Relaxed structures from a DFT study of a C vacancy near the interface of SiO2 on the polar faces of 4H-SiC (model 3)

They can include metastable forms and reference structures, such as a clean host or a free molecule. Learned potentials proposed many of the starting structures, and made any amorphous part.

A periodic cell (C181H16O124Si238, charge +2), relaxed in HSE06:
559
Lattice="10.6704 11.089 0 -11.524 11.089 0 -0.2774 0.1456 26.3739" pbc="T T T"
C 4.117 4.496 0.611
C 3.271 7.487 0.595
C 3.688 15.582 0.613
C 2.845 18.571 0.593
C -0.971 3.014 0.738
C -5.592 9.644 0.687
C 5.504 9.648 0.689
C -3.494 11.876 0.681
C 7.604 11.879 0.678
C -6.498 12.614 0.708
C 4.599 12.615 0.71
C -1.397 14.101 0.739
C -4.392 14.854 0.683
C 6.702 14.854 0.686
C 0.036 0.055 0.755
C 1.953 2.183 0.755
C 1.151 5.222 0.756
C -1.804 5.969 0.799
C -4.789 6.709 0.77
C 6.308 6.712 0.772
C 0.331 8.173 0.8
C -2.588 8.979 0.82
C 8.509 8.98 0.822
C -8.688 10.412 0.838
C 2.408 10.413 0.841
C -0.391 11.143 0.757
C 1.527 13.271 0.756
C 0.724 16.31 0.753
C -2.231 17.058 0.801
C -0.096 19.262 0.798
Si -7.814 13.84 1.234
Si 3.283 13.841 1.242
Si 0.722 3.498 1.341
Si -2.255 4.244 1.324
Si 2.862 5.743 1.264
Si -6.091 7.939 1.304
Si 5.006 7.945 1.301
Si -6.913 10.882 1.283
Si 4.183 10.887 1.287
Si -1.754 12.351 1.277
Si 9.342 12.354 1.278
Si -4.788 13.115 1.306
Si 6.307 13.118 1.313
Si 0.298 14.587 1.342
Si -2.678 15.332 1.319
Si -5.681 16.07 1.294
Si 5.415 16.069 1.307
Si 2.436 16.829 1.268
Si -3.497 18.296 1.349
Si -0.11 6.457 1.372
Si -3.073 7.204 1.351
Si 2.025 8.661 1.376
Si -0.872 9.446 1.409
Si -3.925 10.18 1.369
Si 7.173 10.186 1.367
Si -0.533 17.546 1.37
Si 1.602 19.746 1.373
Si -1.297 20.537 1.408
Si -9.902 11.632 1.625
Si 1.195 11.634 1.627
C 0.744 3.499 3.236
C -2.246 4.237 3.22
C 2.883 5.731 3.187
C -3.084 7.216 3.237
C -6.091 7.941 3.203
C 5.006 7.941 3.208
C -3.933 10.161 3.244
C 7.165 10.163 3.243
C -6.932 10.887 3.202
C 4.165 10.887 3.204
C -1.796 12.364 3.204
C 9.3 12.365 3.204
C -4.799 13.11 3.205
C 6.298 13.11 3.204
C -7.805 13.85 3.172
C 3.293 13.849 3.171
C 0.318 14.587 3.236
C -2.671 15.325 3.222
C -5.667 16.069 3.199
C 5.428 16.068 3.199
C 2.455 16.819 3.182
C -3.51 18.306 3.24
C -0.1 6.459 3.258
C 2.037 8.666 3.267
C -0.922 9.426 3.289
C -0.526 17.549 3.256
C 1.611 19.755 3.264
C -1.348 20.516 3.288
C -9.912 11.633 3.417
C 1.185 11.632 3.419
Si 2.451 4 3.823
Si -3.526 5.475 3.836
Si 4.579 6.218 3.811
Si -4.378 8.43 3.847
Si 6.721 8.438 3.843
Si -5.226 11.381 3.842
Si 5.871 11.389 3.845
Si -3.083 13.594 3.829
Si 8.009 13.599 3.836
Si -6.091 14.338 3.794
Si 5.007 14.345 3.819
Si 2.031 15.091 3.828
Si -3.944 16.566 3.812
Si 4.154 17.304 3.831
Si 0.307 1.793 3.905
Si -0.538 4.737 3.859
Si 1.604 6.947 3.869
Si -1.376 7.697 3.879
Si -7.356 9.166 3.86
Si 3.737 9.173 3.859
Si 0.764 9.887 3.945
Si -2.22 10.65 3.87
Si 8.878 10.654 3.87
Si -8.182 12.132 3.882
Si 2.915 12.139 3.886
Si -0.117 12.882 3.905
Si -0.955 15.826 3.856
Si 1.185 18.033 3.869
Si -1.795 18.788 3.876
Si 0.341 20.974 3.943
C 2.459 4 5.732
C -3.522 5.476 5.734
C 4.588 6.215 5.75
C -4.378 8.428 5.742
C 6.72 8.429 5.742
C -5.225 11.383 5.739
C 5.872 11.383 5.741
C -3.087 13.6 5.733
C 8.008 13.601 5.736
C -6.083 14.339 5.731
C 5.013 14.345 5.72
C 2.034 15.09 5.733
C -3.938 16.566 5.744
C 4.158 17.306 5.729
C 0.319 1.788 5.787
C -0.527 4.74 5.755
C 1.613 6.95 5.766
C -1.378 7.695 5.771
C -7.359 9.174 5.757
C 3.739 9.17 5.759
C 0.76 9.9 5.82
C -2.23 10.647 5.764
C 8.868 10.648 5.765
C -8.194 12.136 5.773
C 2.901 12.133 5.774
C -0.107 12.877 5.787
C -0.952 15.83 5.753
C 1.183 18.041 5.763
C -1.805 18.784 5.77
C 0.334 20.99 5.819
Si -5.648 16.067 6.192
Si -4.791 13.098 6.333
Si 6.294 13.114 6.346
Si -2.646 15.322 6.339
Si 5.437 16.073 6.346
Si 0.748 3.513 6.38
Si -2.238 4.244 6.354
Si 2.873 5.715 6.364
Si -0.1 6.464 6.384
Si -3.091 7.199 6.364
Si -6.084 7.934 6.369
Si 5.018 7.949 6.359
Si 2.038 8.671 6.409
Si -0.955 9.413 6.41
Si -3.94 10.144 6.365
Si 7.157 10.157 6.365
Si -6.927 10.89 6.379
Si 4.171 10.897 6.379
Si -9.917 11.641 6.399
Si 1.185 11.641 6.402
Si -1.806 12.367 6.377
Si 9.283 12.375 6.38
Si -7.798 13.86 6.355
Si 3.314 13.863 6.366
Si 0.335 14.602 6.38
Si 2.461 16.81 6.373
Si -0.518 17.555 6.384
Si -3.512 18.305 6.352
Si 1.615 19.757 6.408
Si -1.38 20.508 6.407
C -2.226 4.249 8.235
C -3.084 7.205 8.248
C 5.003 7.918 8.25
C -4.818 13.116 8.217
C 6.292 13.107 8.229
C -7.78 13.862 8.239
C 3.304 13.861 8.248
C -2.658 15.35 8.222
C 5.434 16.074 8.232
C -3.508 18.281 8.238
C 0.762 3.514 8.272
C 2.893 5.73 8.258
C -0.087 6.478 8.275
C -6.088 7.934 8.257
C 2.036 8.673 8.298
C -0.953 9.42 8.301
C -3.944 10.144 8.253
C 7.156 10.138 8.255
C -6.935 10.893 8.261
C 4.16 10.886 8.261
C -9.917 11.643 8.294
C 1.177 11.643 8.296
C -1.81 12.37 8.253
C 9.289 12.368 8.256
C 0.331 14.606 8.27
C 2.455 16.813 8.263
C -0.517 17.565 8.274
C 1.609 19.764 8.297
C -1.378 20.506 8.299
Si -3.944 3.754 8.831
Si -4.296 14.775 8.848
Si 2.019 2.275 8.926
Si -0.959 3.003 8.873
Si 4.007 4.446 8.944
Si 1.157 5.236 8.92
Si -1.802 5.979 8.88
Si -4.79 6.711 8.865
Si 6.342 6.837 8.907
Si 3.295 7.448 8.934
Si 0.326 8.199 8.948
Si -2.654 8.914 8.92
Si 8.449 8.935 8.926
Si -5.654 9.653 8.883
Si 5.448 9.675 8.889
Si -8.64 10.398 8.917
Si 2.454 10.404 8.918
Si -0.533 11.144 8.931
Si 10.559 11.149 8.932
Si -3.504 11.86 8.862
Si 7.58 11.877 8.86
Si -6.526 12.611 8.876
Si 4.576 12.628 8.87
Si 1.615 13.371 8.919
Si -1.366 14.081 8.875
Si 3.725 15.578 8.886
Si 0.758 16.329 8.912
Si -2.209 17.073 8.883
Si 2.881 18.525 8.922
Si -0.093 19.286 8.947
C -0.951 2.993 10.748
C -3.937 3.755 10.691
C -4.781 6.716 10.739
C -3.525 11.862 10.725
C 7.574 11.857 10.728
C -6.537 12.623 10.748
C 4.564 12.624 10.75
C -1.381 14.084 10.745
C -4.376 14.854 10.673
C -5.211 17.802 10.734
C -0.118 0.067 10.837
C 4.137 4.489 10.778
C 1.173 5.245 10.81
C -1.78 5.985 10.761
C 3.292 7.435 10.831
C -2.644 8.906 10.829
C -5.657 9.65 10.764
C 5.439 9.649 10.764
C -8.645 10.407 10.807
C 2.451 10.409 10.808
C -0.546 11.158 10.837
C -9.482 13.38 10.824
C 1.615 13.381 10.823
C 3.715 15.579 10.776
C 0.748 16.333 10.808
C -2.204 17.077 10.757
C 2.87 18.523 10.828
C -3.072 19.993 10.829
C 0.333 8.213 10.864
C -0.092 19.301 10.862
Si -2.222 4.249 11.305
Si -5.226 4.987 11.299
Si -4.813 13.098 11.274
Si 6.291 13.113 11.276
Si -2.633 15.346 11.303
Si -5.657 16.076 11.3
Si 0.73 3.518 11.414
Si -3.078 7.159 11.434
Si -6.076 7.916 11.387
Si 5.005 7.931 11.395
Si -3.947 10.135 11.383
Si 7.152 10.143 11.387
Si -6.93 10.884 11.391
Si 4.165 10.899 11.391
Si -9.922 11.646 11.439
Si 1.175 11.654 11.438
Si -1.861 12.383 11.427
Si 9.235 12.384 11.427
Si 0.313 14.61 11.409
Si -3.485 18.251 11.441
Si 2.853 5.719 11.489
Si -0.096 6.485 11.467
Si -9.047 8.697 11.492
Si 2.039 8.708 11.497
Si -0.954 9.442 11.516
Si -7.77 13.85 11.481
Si 3.332 13.872 11.468
Si 2.446 16.793 11.476
Si -0.505 17.572 11.466
Si -1.372 20.53 11.517
C -2.192 4.261 13.122
C -5.244 4.993 13.11
C -4.813 13.096 13.073
C 6.286 13.09 13.082
C -2.623 15.351 13.114
C -5.674 16.083 13.099
C 0.704 3.527 13.285
C -6.071 7.885 13.255
C 5.027 7.884 13.254
C -3.959 10.115 13.252
C 7.138 10.114 13.253
C -6.907 10.891 13.268
C 4.189 10.889 13.268
C -9.92 11.687 13.315
C 1.176 11.688 13.315
C -1.919 12.399 13.345
C 9.179 12.397 13.346
C 0.276 14.617 13.283
C -3.501 18.199 13.35
C 2.861 5.683 13.429
C -0.064 6.496 13.38
C -3.072 7.111 13.354
C -9.016 8.731 13.421
C 2.08 8.732 13.423
C -7.731 13.878 13.441
C 3.366 13.878 13.442
C 2.435 16.772 13.429
C -0.49 17.584 13.378
C -0.945 9.469 13.47
C -1.371 20.556 13.47
Si 0.234 1.804 13.837
Si -2.82 2.663 13.849
Si -4.36 8.355 13.835
Si 6.739 8.359 13.834
Si -5.199 11.427 13.765
Si 5.896 11.43 13.767
Si -0.191 12.894 13.835
Si -3.245 13.751 13.842
Si -0.592 4.769 13.888
Si -3.565 5.269 13.869
Si 4.629 6.145 13.859
Si -8.167 12.115 13.916
Si 2.93 12.121 13.915
Si -5.878 14.396 13.873
Si 5.22 14.397 13.877
Si -1.014 15.858 13.884
Si -3.991 16.359 13.864
Si 4.205 17.232 13.859
Si 2.38 3.919 14.037
Si 1.644 7.01 14.038
Si -1.388 7.692 14.01
Si -7.24 9.165 13.958
Si 3.854 9.171 13.959
Si -2.323 10.667 13.992
Si 8.775 10.669 13.993
Si 1.959 15.01 14.034
Si 1.226 18.096 14.035
Si -1.81 18.78 14.008
Si -10.29 10.002 14.065
Si 0.803 10.006 14.066
C -3.938 3.736 15.088
C -4.368 14.828 15.079
O 0.085 1.881 15.444
O 6.028 11.649 15.378
O -5.06 11.67 15.372
O -0.346 12.97 15.442
O -0.901 4.838 15.512
O -6.239 5.936 15.464
O 4.862 5.927 15.459
H -1.405 7.664 15.49
O 6.709 8.244 15.452
O -4.39 8.255 15.456
O -8.105 11.938 15.533
O 2.991 11.934 15.532
O -1.341 15.925 15.506
H -1.843 18.748 15.488
O 4.239 9.141 15.58
O -6.862 9.151 15.581
O -2.641 10.682 15.62
O 8.456 10.678 15.62
O 2.047 3.639 15.659
O 1.779 7.215 15.666
O -10.085 10.259 15.703
O 1.01 10.258 15.704
O 1.614 14.73 15.658
O 1.35 18.308 15.664
H -3.936 3.731 16.172
H -4.365 14.823 16.163
Si -3.985 11.109 16.445
Si 7.112 11.103 16.446
Si 1.008 2.658 16.513
Si -5.544 8.745 16.48
Si 5.558 8.738 16.481
Si 0.578 13.748 16.51
Si -9.129 11.267 16.593
Si 1.966 11.268 16.592
Si -0.589 4.896 17.1
Si 4.712 6.037 17.06
Si -1.021 15.986 17.094
Si 4.283 17.134 17.063
Si 1.865 6.768 17.224
Si 1.436 17.858 17.221
O 6.306 9.943 17.259
O -4.801 9.956 17.255
O -9.824 12.548 17.322
O 1.27 12.549 17.321
O 0.003 3.444 17.5
O 0.588 5.886 17.472
O 3.175 5.877 17.463
O -5.885 7.532 17.487
O 5.218 7.522 17.483
O -3.606 12.287 17.458
O 7.485 12.284 17.456
O -0.431 14.534 17.495
O 0.155 16.977 17.462
O 2.746 16.969 17.467
O -8.385 10.542 17.81
O 2.714 10.543 17.809
O -6.02 15.937 17.781
O 5.077 15.948 17.79
O -1.767 5.503 18.03
O -2.2 16.595 18.023
O 1.834 7.851 18.419
O 1.4 18.94 18.418
Si -3.913 12.752 18.954
Si 7.18 12.751 18.952
O -4.484 14.26 18.987
O 6.615 14.261 18.987
Si -5.793 15.183 19.193
Si 5.308 15.188 19.197
O -0.576 7.651 19.425
Si -8.516 10.538 19.426
Si 2.587 10.538 19.425
Si -1.899 17.369 19.447
O -1.008 18.738 19.426
Si -1.47 6.283 19.45
O -7.049 14.26 19.621
O 4.052 14.266 19.628
Si 0.92 8.223 19.72
O -4.983 11.767 19.678
O 6.108 11.769 19.677
Si 0.489 19.31 19.721
O -9.935 9.831 19.833
O 1.167 9.832 19.833
O -2.52 12.691 19.776
O 8.575 12.678 19.769
O -7.263 9.625 19.915
O 3.839 9.622 19.912
O -2.919 6.71 19.996
O -3.347 17.787 20.003
O -8.46 12.034 20.059
O 2.645 12.034 20.057
O -5.089 5.217 20.326
O -5.526 16.305 20.319
O -0.696 5.189 20.374
O -1.117 16.27 20.358
O -5.227 7.866 20.505
O 5.872 7.863 20.514
Si -4.318 6.561 20.777
Si -7.671 13.271 20.756
Si 3.429 13.273 20.758
Si -4.748 17.641 20.78
Si -6.319 8.938 21.034
Si 4.78 8.939 21.035
O 1.369 7.629 21.169
O 0.94 18.716 21.169
Si -5.237 11.689 21.288
Si 5.859 11.691 21.287
Si -2.465 12.774 21.382
Si 8.638 12.756 21.375
O -5.506 10.16 21.74
O 5.592 10.161 21.74
O -6.491 12.629 21.659
O 4.608 12.631 21.663
O -1.644 3.155 21.81
Si -0.737 4.48 21.822
O -8.585 14.149 21.751
O 2.509 14.144 21.752
O -2.094 14.267 21.819
Si -1.163 15.579 21.816
O -7.283 8.141 22.046
O 3.814 8.147 22.05
O -1.4 11.743 22.012
O 9.694 11.714 22.001
O -3.916 12.326 21.972
O 7.184 12.323 21.968
O 2.805 5.71 22.101
O 2.375 16.793 22.096
Si 2.477 7.285 22.297
Si 2.05 18.369 22.296
O 0.709 4.15 22.432
O -3.974 6.391 22.353
O 0.277 15.234 22.427
O -4.409 17.456 22.357
Si 2.306 4.261 22.617
Si 1.875 15.346 22.617
O -1.466 5.505 22.812
O -1.877 16.633 22.79
O -2.343 9.64 23.279
O 8.774 9.609 23.279
Si -2.849 5.995 23.429
Si 9.507 11.044 23.448
Si -3.271 17.069 23.424
Si -1.594 11.065 23.454
O 2.029 7.601 23.863
O 1.605 18.682 23.862
O -11.22 11.042 24.123
O -0.126 11.041 24.127
O 2.71 4.193 24.204
O 2.273 15.28 24.204
O -2.414 7.277 24.293
O -2.879 18.344 24.317
Si -3.021 8.735 24.433
Si -3.452 19.818 24.436
O -3.38 4.951 24.515
O 6.465 8.643 24.545
O -2.497 11.919 24.479
O 8.594 11.887 24.471
O -3.759 15.985 24.492
O -4.625 8.616 24.551
O -6.248 15.219 24.625
O 4.833 15.177 24.632
O -7.122 9.097 24.701
O 3.968 9.112 24.704
O -5.135 11.095 24.685
O 5.942 11.124 24.692
O -4.398 13.508 24.682
O 6.755 13.535 24.675
O 4.081 6.406 24.779
O 3.659 17.479 24.775
Si 3.912 4.823 25.107
Si -7.918 7.719 25.051
Si 3.173 7.734 25.052
Si 3.481 15.897 25.111
Si -5.702 9.665 25.204
Si 5.387 9.686 25.204
Si -3.933 12.075 25.198
Si 7.166 12.085 25.195
Si -4.768 14.962 25.197
Si 6.322 14.968 25.204
Si -10.701 11.487 25.571
Si 0.396 11.487 25.574
O 1.365 1.968 25.732
O 0.938 13.056 25.733
O -2.539 9.413 25.813
O 8.564 9.401 25.815
O -9.354 10.556 25.807
O 1.741 10.554 25.809
H -1.214 3.183 26.014
H 0.822 5.361 26.032
H -5.047 6.855 26.05
H -6.767 12.742 25.984
H 4.327 12.743 25.986
H -1.64 14.271 26.015
H 0.393 16.447 26.029
H -2.052 6.135 26.084
H 6.05 6.863 26.051
H 0.053 8.329 26.077
H -2.48 17.225 26.085
H -0.374 19.419 26.076
